{"formula": "K16PbSi7Se8S16", "sg": "Cm", "xc": "HSE06", "calculated bandgap [eV]": 2.27}
{"formula": "Ce6TaO12", "sg": "R-3", "xc": "r2SCAN", "calculated bandgap [eV]": 0.00}
{"formula": "La8Sc7InO24", "sg": "P-1", "xc": "HSE06", "calculated bandgap [eV]": 5.94}
{"formula": "RbNbSBr4", "sg": "C2", "xc": "HSE06", "calculated bandgap [eV]": 2.75}
{"formula": "trigonal Mg3Sb2", "sg": "P-3m1", "xc": "DD-r2SCANH with spin-orbit coupling", "calculated bandgap [eV]": 0.78, "experiment": "band gap = 0.82 eV (α, 298 K)"}
{"formula": "monoclinic Sc2Ti2O7", "sg": "C2/m", "xc": "HSEsol", "calculated bandgap [eV]": 5.49}
{"formula": "CaCl2-type CaBr2", "xc": "HSE06", "calculated bandgap [eV]": 5.93}
{"formula": "triclinic Cu8FeGa7O16", "sg": "P1", "xc": "HSE06", "calculated bandgap [eV]": 1.16}
{"formula": "Ba2SiSe4", "sg": "P21/m", "case": "start: r²SCAN", "xc": "GW (G₀W₀@r2SCAN)", "calculated bandgap [eV]": 4.01}
{"formula": "monoclinic CdSb2S4", "sg": "C2/m", "xc": "r2SCAN+rVV10", "calculated bandgap [eV]": 1.43}
{"formula": "orthorhombic SmRh3Ge2", "sg": "Imma", "xc": "r2SCAN", "remark": "4f levels left out", "calculated bandgap [eV]": 0.00}
{"formula": "hexagonal KCuSe", "sg": "P63/mmc", "xc": "HSE06", "calculated bandgap [eV]": 1.35}
{"formula": "tetragonal BaCuSe2", "sg": "P4/nmm", "xc": "HSE06", "calculated bandgap [eV]": 0.00}
{"formula": "trigonal La2O2Se", "sg": "P-3m1", "xc": "HSE06", "calculated bandgap [eV]": 3.34}
{"formula": "monoclinic Tl3LaO6", "sg": "P21/m", "xc": "r2SCAN", "calculated bandgap [eV]": 0.55}
{"formula": "zircon-type DyAsO4", "xc": "r2SCAN", "remark": "4f levels left out", "calculated bandgap [eV]": 4.74}
{"formula": "tetragonal Ga4SnSb2Te", "sg": "I-4", "xc": "HSE06", "calculated bandgap [eV]": 0.69}
{"formula": "MgCdSi2As4", "sg": "I-4", "xc": "HSE06", "calculated bandgap [eV]": 1.87}
{"formula": "rhombohedral N3S3F3", "sg": "R-3", "xc": "HSE06+D3", "calculated bandgap [eV]": 5.61}
{"formula": "orthorhombic BaCu2S2", "xc": "HSE06", "calculated bandgap [eV]": 2.03, "experiment": "band gap = 2.3 eV (α)"}
{"formula": "monoclinic Mg12Zn11GeSe24", "sg": "Pm", "xc": "HSEsol", "calculated bandgap [eV]": 1.64}
{"formula": "orthorhombic CuMgInTe3", "sg": "C2221", "xc": "HSE06", "calculated bandgap [eV]": 1.50}
{"formula": "orthorhombic Nb3SiN", "sg": "Cmcm", "xc": "HSE06", "calculated bandgap [eV]": 0.00}
{"formula": "Ge4SeS3", "sg": "P-1", "xc": "DD-RSH-CAM with spin-orbit coupling", "calculated bandgap [eV]": 1.59}